DFT results

Ni2CoFe5 (space group I4/mmm), -2% (001) biaxial strain by DFT-r2SCAN → computed band gap 0.0 eV
CaF2 (calcium difluoride) (space group Fm-3m), +1% uniaxial strain parallel to [111] by DD-r2SCANH → computed band gap 12.7 eV; vs experiment: unstrained CaF2 (Fm-3m): band gap = 12.1 eV
Rh3PtCu4 (space group P2/m) by LAK → computed band gap 0.0 eV
Cu2PbSiTe4 (space group I222), constrained to the BaCu2SiTe4 lattice by rev-vdW-DF2 → computed band gap 0.4 eV
Hf3Mo4 (space group I4/mmm) by DFT-r2SCAN → computed band gap 0.0 eV
Hg2Ca3As4 (space group C2/m) by DFT-PBEsol → computed band gap 0.0 eV
Bi2PbO6 (space group P-31m), constrained to the CaBi2O6 lattice by DFT-HSE06 → computed band gap 1.0 eV; vs experiment: unstrained Bi2PbO6 (PbSb2O6 type, P-31m): optical gap = 1.92 eV (diffuse reflectance)
P3AsS6 (space group P21/m), on the lattice of Sb3AsS6 by HSE06+D3(BJ) → computed band gap 0.5 eV
H4Pb2CuO4I2 (space group P4mm) by LC-ωPBE → computed band gap 7.4 eV
AuCoLa2C (space group P4/mmm) by DFT-HSE06 → computed band gap 0.0 eV
SnInRhCa (space group Cmc21), pressure: 2 GPa by DFT-PBEsol → computed band gap 0.0 eV
In3Ir2Co (space group P-3m1) by MS1 → computed band gap 0.0 eV
Rb2PdBrCl2I (space group Amm2) by PBEsol+DMFT → computed band gap 1.4 eV
MgMnCl4 (space group P2/m) by DFT-HSE06 → computed band gap 4.9 eV
Ga2ZnTa (space group P4/mmm) by DFT (LDA) → computed band gap 0.0 eV
Co8BC3 (space group C2/m), no spin by HSE12 → computed band gap 0.0 eV